Computed values

- unsupported 4-cation-layer slab model of the rutile (P42/mnm) TiO$_{2}$ (110) surface, at -2% biaxial strain, bare: r2SCAN+rVV10 (remark: not checked against measurements; these methods wrongly put other TiO2 phases below rutile) energy relative to the bulk rutile (P42/mnm) phase without strain 268.2 meV per cation, energy of the equally strained crystal that it was cut from relative to the bulk rutile (P42/mnm) phase without strain 51.3 meV per cation